Calculated properties

B4CrNO6 (F-43m, cubic) / r²SCAN+U / volume 7.9 Å³ per atom
Au2Pd7Y3 (Cmmm, orthorhombic) / r²SCAN+rVV10 / volume 17.3 Å³ per atom
AsSSc (P4/nmm, tetragonal) / DFT (r2SCAN) / volume 19.9 Å³ per atom
MoN2Y (Pnma, orthorhombic) / DFT (r2SCAN) / volume 12.0 Å³ per atom